First-principles data

| formula | system | theory | remark | Ga 1s XPS binding energy shift (initial-state approximation) referenced to the mean of all Ga sites in the defect-free film [eV] | initial-state chemical shift of the Ga 1s XPS binding energy from the same atom's defect-free value [eV] |
|---|---|---|---|---|---|
| InGaZnO$_4$ (amorphous, quench rate = 270 K/ps) | Ga atom (bonded to 4 O; 3.97 Å from the defect) (the higher in shift of 2 such) at interstitial H (charge -1; as H on metal; nearest metals Zn at 1.6 Å, In at 1.8 Å, Ga at 2.5 Å, Zn at 3.0 Å and In at 3.2 Å) | r²SCAN | not checked against measurements; a learned potential made the glass; usually not the lowest form at this charge; without the cell's charged background, about 0.2 eV higher per unit of positive charge; with the core hole its sign may differ | -0.20 | -0.05 |